## Cr$_2$AlC [R$\bar{3}$m, #166], (11$\bar{2}$0) surface, 4.2 Å film
DFT (LDA) results
computed band gap: 0.00 eV
experiment: bulk Cr2AlC (MAX phase, P63/mmc): band gap 0 eV (a metal, no gap)

## Mg2Mo3O8 [P63mc], Cd substituting for Mg (6-fold site), 1 in 4
optB86b-vdW results
remark: doubtful: a label or description may not fit the structure that was computed
computed widest gap near the Fermi level: 0.737 eV
computed gap between filled and empty levels: 0.737 eV

## FeNb$_2$S$_6$, substitutional selenium impurity at the sulfur site (site 1 of 3) in a sheet, 1 in 18
DFT-PBEsol results
density of states within about 0.4 eV of the Fermi level: 0.415 states/eV per atom
spin polarisation near the Fermi level: -55.67 %
net spin moment of the cell: 6.355 μB
largest spin moment on one atom: 2.153 μB

## Al$_5$AsSb$_4$ [I$\bar{4}$, #82], neutral aluminum on the antimony site, 40-atom cell, from the pure elements
DFT (LDA) results
remark: doubtful: it includes the strain energy of another functional's geometry
formation energy: 2.54 eV

## TaW$_3$Mo$_4$Ru$_4$Pt$_4$ [Immm, #71]
SevenNet-0 (machine-learned potential) results
formation energy: -0.32 eV/atom

## Sr$_3$Ca$_3$Zn$_4$Ga$_2$ [P3m1, #156]
DFT-PBEsol results
formation energy: -0.25 eV/atom

## wurtzite-stannite Cu$_2$HgSiS$_4$
RS-DDH results
computed widest gap near the Fermi level: 1.365 eV
computed gap between filled and empty levels: 1.365 eV

## alpha-Sn [Fd-3m], Nb substituting for Sn, 12.5% Nb
vdW-DF3-opt1 results
density of states within about 0.4 eV of the Fermi level: 0.592 states/eV per atom